First-principles data

Formula; Case; Method; Remark; Enthalpy at 298 K relative to the separated reactants [kJ/mol]
product-side complex in the gas-phase protolytic ligand exchange InF3 + HI → InF2I + HF; spin-zero state; PBE0-D3(BJ)//ωB97X-D3(BJ); not checked against measurements; -156.2
complex of Rh(SiH3)(PF3)2 with SiH3Cl resulting from gas-phase silyl group transfer between RhCl(PF3)2 and Si2H6; spin-zero state; r2SCAN-D4//ωB97X-D3(BJ); not checked against measurements; -140.9
gas-phase ReF6···Al(CH3)3 adduct formed prior to ligand exchange to Re(CH3)F5 and Al(CH3)2F; total electron spin 1/2; PW6B95-D3(BJ)//ωB97X-D3(BJ); "not checked against measurements; strong spin-orbit coupling is left out"; -26.2
reactant complex of the gas-phase abstraction Ir(acac)(CO)2 + H → Ir(CH3C(O)CHC(CH2)O)(CO)2 + H2; "doublet; acac: acetylacetonate"; PBE0-D3(BJ)//ωB97X-D3(BJ); not checked against measurements; -112.9
the product complex of the gas-phase ligand exchange Ti(CH3)Cl3 + BH3 → TiHCl3 + BH2CH3; singlet; r2SCAN-D4//ωB97X-D3(BJ); not checked against measurements; -178.3
entrance-channel complex of the gas-phase TiF4 + HCOOH → Ti(HCOO)F3 + HF protolysis; spin-zero state; r2SCAN-D4//ωB97X-D3(BJ); not checked against measurements; -63.3
the reactant complex of the gas-phase ligand exchange IrF6 + Al(C2H5)3 → Ir(C2H5)F5 + Al(C2H5)2F; quartet; ωB97M-V//ωB97X-D3(BJ); "not checked against measurements; strong spin-orbit coupling is left out"; -297.6
gas-phase IrF6···AlH(CH3)2 adduct formed prior to ligand exchange to IrHF5 and Al(CH3)2F; quartet PES; ωB97M-V//ωB97X-D3(BJ); "not checked against measurements; strong spin-orbit coupling is left out"; -254.8
intermediate of the gas-phase addition Ta((CH3)3CN)(N(CH3)2)3 + BH3 → TaH(BH2NC(CH3)3)(N(CH3)2)3; total spin 0, having both the existing and the new bonds; PW6B95-D3(BJ)//ωB97X-D3(BJ); not checked against measurements; -175.4
IrCl3···HCl precursor complex on the gas-phase oxidative-addition pathway to IrHCl4; spin triplet; ωB97M-V//ωB97X-D3(BJ); "not checked against measurements; strong spin-orbit coupling is left out"; -64.6
product complex of the gas-phase reaction MoO2Br2 + Si(OCH3)(OSiH3)3 → MoO2(OSi(OSiH3)3)Br + CH3Br; "singlet; second reactant: a molecular model of a methoxy group; surface modeled: silica"; r2SCAN-D4//ωB97X-D3(BJ); not checked against measurements; -50.5
the reactant complex of the gas-phase oxidative addition Ru(C6H6) + CH3CH2I → Ru(C2H5)(C6H6)I; triplet; PW6B95-D3(BJ)//ωB97X-D3(BJ) (ωB97X-V for some structures); not checked against measurements; -89.3
post-reactive complex for HfCl4 + Zn(C2H5)2 → Hf(C2H5)Cl3 + Zn(C2H5)Cl (ligand exchange, gas phase); spin-zero state; PW6B95-D3(BJ)//ωB97X-D3(BJ); not checked against measurements; -49.6
post-reactive complex for RhF6 + Al(CH3)2Cl → RhClF5 + Al(CH3)2F (ligand exchange, gas phase); quartet PES; PBE0-D3(BJ)//ωB97X-D3(BJ); not checked against measurements; -422.0
intermediate local minimum on the gas-phase silylation path from PtCl2(CO)2 + SiH4 to Pt(SiH3)Cl(CO)2 + HCl; S = 0, its only reacting bonds being the original Pt–Cl and the newly formed Pt–Si; r2SCAN-D4//ωB97X-D3(BJ); not checked against measurements; 53.0
reactant complex of the gas-phase ligand exchange Ti(N(CH3)2)4 + Al(CH3)3 → Ti(N(CH3)2)3(CH3) + Al(N(CH3)2)(CH3)2; spin-zero state; ωB97M-V//ωB97X-D3(BJ); not checked against measurements; -101.0
post-reactive complex for Al(CH3)3 + BH3 → AlH(CH3)2 + BH2CH3 (ligand exchange, gas phase); spin-zero state; r2SCAN-D4//ωB97X-D3(BJ); not checked against measurements; -171.1
reactant complex of the gas-phase protolysis CuCl + HN(CH3)2 → Cu(N(CH3)2) + HCl; spin-zero state; PBE0-D3(BJ)//ωB97X-D3(BJ); not checked against measurements; -171.2
BCl3···SiCl3 pre-reaction complex for gas-phase abstraction leading to BCl2 + SiCl4; total electron spin 1/2; PW6B95-D3(BJ)//ωB97X-D3(BJ); not checked against measurements; -23.1
reactant complex of the gas-phase oxidative addition Rh(C2H4)Cp + CH3OH → RhH(C2H4)(CH3O)Cp; spin-zero state; PW6B95-D3(BJ)//ωB97X-D3(BJ); not checked against measurements; -62.0
gas-phase encounter complex of Si(OCH3)3(CH2CH2CH3) and SiH(OSiH3)3 leading to SiH(OCH3)2(CH2CH2CH3) and Si(OCH3)(OSiH3)3; "singlet; second reactant: a molecular model of a hydride; surface modeled: silica"; r2SCAN-D4//ωB97X-D3(BJ); not checked against measurements; -32.3
the reactant complex of the gas-phase abstraction Ni(tmeda)Cl2 + CH3 → Ni(tmeda)Cl + CH3Cl; "doublet; tmeda: tetramethylethylenediamine"; PW6B95-D3(BJ)//ωB97X-D3(BJ); "not checked against measurements; spin-contaminated"; -62.8
reactant complex of the gas-phase reaction Hf(CH3O)(MeCp)2(CH3) + HOSiH2OSiH2OH → Hf(OSiH2OSiH2OH)(MeCp)2(CH3) + CH3OH; "singlet; second reactant: a molecular model of a pair of neighbouring silanols; surface modeled: silica"; PW6B95-D3(BJ)//ωB97X-D3(BJ); not checked against measurements; -54.1
initial complex formed between PtCl2(CO)2 and SiF2 in the gas phase en route to the insertion product Pt(SiClF2)Cl(CO)2; spin-zero state; PBE0-D3(BJ)//ωB97X-D3(BJ); not checked against measurements; -30.4
pre-reactive complex in the gas-phase reaction of NbF5 with CH3CH(CH3)OH forming Nb(CH3CH(CH3)O)F4 and HF; spin-zero state; PW6B95-D3(BJ)//ωB97X-D3(BJ); not checked against measurements; -96.5
intermediate of the gas-phase ligand exchange Cu(iPr-amd) + AlCl3 → CuCl + Al(iPr-amd)Cl2; "singlet, with both the old and the new bonds; iPr-amd: N,N'-diisopropylacetamidinate"; ωB97M-V//ωB97X-D3(BJ); not checked against measurements; -289.4
the reactant complex of the gas-phase protolysis Al(C2H5)3 + N2H4 → Al(NH2NH)(C2H5)2 + C2H6; singlet; PW6B95-D3(BJ)//ωB97X-D3(BJ); not checked against measurements; -105.0
the reactant complex of the gas-phase silylation ScCl3 + Si2H6 → Sc(SiH3)Cl2 + SiH3Cl; singlet; r2SCAN-D4//ωB97X-D3(BJ); not checked against measurements; -45.7
an intermediate of the gas-phase oxidative addition Rh(C2H4)Cp + H2 → RhH2(C2H4)Cp; singlet, with both the old and the new bonds; PW6B95-D3(BJ)//ωB97X-D3(BJ); not checked against measurements; -90.9
reactant complex of the gas-phase reaction CoCp(CO) + Si(NH2)(OSiH3)3 → CoH(NHSi(OSiH3)3)Cp(CO); "triplet; second reactant: a molecular model of an amino group on oxide; surface modeled: silicon oxynitride"; ωB97M-V//ωB97X-D3(BJ); not checked against measurements; -57.2
the product complex of the gas-phase ligand exchange SiF4 + Al(CH3)3 → SiF3CH3 + Al(CH3)2F; singlet; ωB97M-V//ωB97X-D3(BJ); not checked against measurements; -117.1
product complex of the gas-phase protolysis Ru(EtCp)(dmpd) + CH3OH → Ru(CH3O)(dmpd) + EtCpH; "singlet; EtCpH: 1-ethylcyclopentadiene, dmpd: 2,4-dimethylpentadienyl"; PW6B95-D3(BJ)//ωB97X-D3(BJ); not checked against measurements; 126.4